Simulation summary

transition-state theory on r²SCAN+rVV10 (no better than guessing on published processes) predicts that the initial uptake of tricarbonyl(1,3-cyclohexadiene)ruthenium after the inhibitor butanal (100 Pa; a layer with a one-molecule gap in each cell wherever it stays) on bare Ru(0001) vs. a-SiO2 (4.1 OH/nm²) (precursor pressure at the surface 10 Pa) (remark: this method missed its lab check on sticking probabilities; first steps on ideal surfaces, not a film's selectivity; one patch of a glass that a learned potential made; the limits are for a further step that takes 1 s or no time; the slab has a lower form; this approach missed its lab check on selectivity; uptake on Ru(0001) may be too high; uptake on SiO2 may be too low) has a lower bound on the uptake rate on Ru(0001) relative to that on SiO2 at 150 °C, as log10 of 0.7, a lower bound on the uptake rate on Ru(0001) relative to that on SiO2 at 250 °C, as log10 of 0.1, a lower bound on the uptake rate on Ru(0001) relative to that on SiO2 at 350 °C, as log10 of -0.3, an upper bound of log_10(r_Ru(0001)/r_SiO2), r = uptake rate, at 150 °C of 8.5, an upper bound of log_10(r_Ru(0001)/r_SiO2), r = uptake rate, at 250 °C of 8.8 and an upper bound of log_10(r_Ru(0001)/r_SiO2), r = uptake rate, at 350 °C of 6.8.